{"compound": "MoP", "space_group": "P-6m2", "system": "V migration by the interstitial mechanism", "method": "r2SCAN", "Bader charge of V in the lowest-energy configuration [e]": 0.78, "V magnetic moment in the lowest-energy configuration [Bohr magnetons]": 0, "ground-state relaxation volume [Å^3]": 18.0, "nearest vanadium-phosphorus separation in the lowest-energy state [Å]": 2.18, "nearest vanadium-molybdenum separation in the lowest-energy state [Å]": 2.34}